DFT (r2SCAN) gives monolayer NbOBr2 in the NbOI2 structure (at +2% strain along the metal-oxygen chain axis with the other axis held, uniform polarization reversal at fixed lattice) (remark: not checked against measurements) a barrier to ferroelectric switching of 96.12 meV per 8-atom cell.
DFT-PBEsol gives NbOI2-type monolayer NbOI2 (at +2% strain along the halogen-bridged axis with the other axis held, uniform polarization reversal at fixed lattice) (remark: not checked against measurements) a barrier to ferroelectric switching of 0.17 meV per 8-atom cell.